rSCAN run on monoclinic TiBr2Cl2 (space group P2, monoclinic) (remark: doubtful: it includes the strain energy of another functional's geometry) finished: enthalpy of mixing ΔH_mix from the P2/c end members TiCl4 and TiBr4 = 2.375 meV per atom